First-principles data

Calculations on ordered Hg0.6Zn0.4S (space group I-4m2, No. 119) with HSE06 yield a calculated band gap of 1.25 eV.

Calculations on SnMoS4 (space group Cm, No. 8) with r2SCAN+rVV10 yield a calculated band gap of 0.22 eV.